{"compound": "CsRhSe2", "space_group": "P-3m1", "method": "PET-OMat-S (machine-learned potential)", "arithmetic mean of the Voigt and Reuss shear moduli [GPa]": 26.28, "Hill-averaged Young's modulus [GPa]": 67.10, "elastic stiffness coefficient c11 [GPa]": 93.45, "elastic stiffness coefficient c12 [GPa]": 32.35, "elastic stiffness coefficient c13 [GPa]": 28.23, "elastic stiffness coefficient c33 [GPa]": 86.50}
{"compound": "tetragonal VHf3C4", "space_group": "I4/mmm, tetragonal", "method": "PET-OMat-S (machine-learned potential)", "arithmetic mean of the Voigt and Reuss shear moduli [GPa]": 177.5, "Hill-averaged Young's modulus [GPa]": 428.2, "elastic stiffness coefficient c11 [GPa]": 509.1, "elastic stiffness coefficient c12 [GPa]": 108.2, "elastic stiffness coefficient c13 [GPa]": 109.5, "elastic stiffness coefficient c33 [GPa]": 513.6}